Compound; Symmetry; Functional; Maximum atomic magnetic moment μ_max [Bohr magnetons]; Magnetization [T]; Absolute spin polarisation at the Fermi level [%]; FM stabilisation energy against the most favourable competing order [meV per magnetic atom]
B2 La1 Pt3; P6/mmm; r²SCAN; 0.12; 0.03; 11; 10